First-principles data

Nb4P5 (#87); PET-OMat-S (machine-learned potential); volume 17.2 Å³/atom